Simulation summary

When N replacing S (N_{S}) (next to 3 Ta) in ordered Ta₀.₅Nb₀.₅S₂ (space group P6̄m2) (1 out of 16) is calculated with r2SCAN+rVV10 (remark: doubtful), the electronic density of states near the Fermi level (within about 0.4 eV) is 0.625 states/eV per atom.